We ran r2SCAN+rVV10 on a-AlO₀.₇₀₄N₀.₅₃₁ (remark: a learned potential made the glass) and found that its harmonic heat capacity (100 K) is 0.198 J/(g K), its harmonic heat capacity (150 K) is 0.371 J/(g K), its harmonic heat capacity (200 K) is 0.530 J/(g K), its harmonic heat capacity (250 K) is 0.664 J/(g K), its harmonic heat capacity (300 K) is 0.770 J/(g K) and its harmonic heat capacity (400 K) is 0.918 J/(g K).